| Formula | Symmetry | System | Theory | Result |
|---|---|---|---|---|
| BaCuAs | P213, cubic | neutral O interstitial, supercell size: 24 atoms, reference: pure elements | MACE-MPA-0 (machine-learned potential) | defect formation energy -2.9 eV |
| NbRh | Pmma, orthorhombic | Cr-on-Nb substitution (site 1 of 2), 1/12 substitution | r²SCAN | a-axis length 13.64 angstrom; b 2.843 angstrom; unit cell dimension c 4.802 angstrom; average bond length at the dopant site (12 nearest neighbors) 2.778 angstrom; change in average atomic volume -0.846 % |